Computed values

With r²SCAN, we obtain for AgTeO4 in #66 a bulk modulus B of 84 GPa. Calculations on HoPt2In in P63/mmc with r²SCAN yield a bulk modulus B of 139 GPa. With r²SCAN, we obtain for V2NbB4 in #71 a bulk modulus B of 291 GPa. With r²SCAN, we obtain for Ni12TiGe3 in #123 a bulk modulus B of 215 GPa. Calculations on Al6Ga2Ag3 in #166 with r²SCAN yield a bulk modulus B of 91 GPa. Calculations on AgCuMg4La2 in #38 with r²SCAN yield a bulk modulus B of 48 GPa. Calculations on RhCaBa3O6 in #167 with r²SCAN yield a bulk modulus B of 103 GPa. Calculations on Ti8CO3 in C2/m with r²SCAN yield a bulk modulus B of 189 GPa. Calculations on GaAuMg2Ba in #107 with r²SCAN yield a bulk modulus B of 46 GPa. Calculations on K3Y(BO3)2 in Pnnm with r²SCAN yield a bulk modulus B of 77 GPa. With r²SCAN, we obtain for Au3PtSr4 in #25 a bulk modulus B of 46 GPa. With r²SCAN, we obtain for Zn4RhY5 in #123 a bulk modulus B of 73 GPa. Calculations on Sr2NiAs2 in C2/m with r²SCAN yield a bulk modulus B of 57 GPa. With r²SCAN, we obtain for Ca3TeO4Br2 in #38 a bulk modulus B of 42 GPa. Calculations on CoZnGe in P4/nmm with r²SCAN yield a bulk modulus B of 133 GPa. With r2SCAN+rVV10, we obtain for C16H14ClNO3S in #1 a bulk modulus B of 13 GPa.